BaHfS3 (Cmcm); HSE06 hybrid DFT (remark: doubtful: it includes the strain energy of another functional's geometry); formation energy -1.94 eV per atom
Zr3TiGe2 (Fmm2); AM05 (remark: doubtful: it includes the strain energy of another functional's geometry); formation energy -0.74 eV per atom
V4Pt5Au (P4/mmm); vdW-DF3-opt2 (remark: doubtful: it includes the strain energy of another functional's geometry); formation energy -0.49 eV per atom
TaNb2W2Si10 (Fmmm); r²SCAN-L (remark: doubtful: it includes the strain energy of another functional's geometry); formation energy -0.26 eV per atom